DFT results

## CsTl4F5 (space group P-1)
r²SCAN results
net spin moment: 0.0 μ_B/atom

## monoclinic LaThPSe$_3$ (space group P2$_1$/m, monoclinic)
r2SCAN+rVV10 results
theoretical VBM–CBM gap: 0.0 eV

## hexagonal Li$_2$Cr$_3$Ni$_9$P$_7$ (space group P-6, hexagonal)
GGA-PBEsol results
E$_{form}$: -0.7 eV per atom

## monoclinic Rb$_2$SrHfO$_4$ (space group P2/c, monoclinic)
r²SCAN results
theoretical E$_g$^dir: 4.20 eV

## monoclinic LaNiAc$_2$O$_6$ (space group P2/m, monoclinic)
r²SCAN results
E$_{form}$: -3.0 eV per atom

## tetragonal Ca$_3$Zn$_2$P$_2$H$_4$ (space group I4/mmm, tetragonal)
GGA-PBE results
net spin moment: 0.0 μ_B/atom

## cubic Mn$_3$Fe$_4$P (space group Im-3m, cubic)
r²SCAN results
highest magnetic moment on any atom: 2.56 Bohr magnetons
magnetisation μ$_{0M}$: 1.99 T
modulus of the electron spin polarization P(E$_F$): 13 %
FM stabilisation energy against the most favourable competing order: 12 meV per magnetic atom

## triclinic KBaFe$_2$O$_3$N (space group P-1, triclinic)
r²SCAN results
E$_{form}$: -1.6 eV per atom